Simulation summary

[r2SCAN+SOC] Sr2InBi5 [I4/mmm], started as I4/mmm: mean atomic volume = 32.2 Å^3/atom
[WC] orthorhombic CuBiBaTe₃ [Cmcm]: mean atomic volume = 30.7 Å^3/atom
[HSE06 hybrid DFT] tetragonal Zn₂Hg₃S₅ [I4̄m2], under uniaxial strain of +1% in the [001] direction: mean atomic volume = 23.5 Å^3/atom
[DFT (PBEsol)] Sn3PbO8 [Pm], +1% biaxial strain in the (001) plane: mean atomic volume = 12.1 Å^3/atom